Calculated properties

Crystal; Symmetry; Method; Average nearest-neighbor distance at the 12-coordinate Ta site [Å]
TiTaGe2; P2/m; r²SCAN; 2.887